## KSbO3 (space group #227)
r2SCAN meta-GGA results
total magnetic moment per atom: 0.00 μB per atom